DFT results

Crystal  Space group  Theory  Energy at which direct absorption first reaches 1 per micrometre [eV]  Calculated optical absorption onset relative to E_g [eV]  Energy at which direct absorption first reaches 10 per micrometre [eV]  Direct absorption coefficient at 589 nm [per μm]  Ideal PCE at 0.5 μm absorber thickness (direct transitions only) [%]
Hf₂MgO₅  #63  r²SCAN shifted to the HSE06 gap  6.69  0.24  7.06  0.00  0.0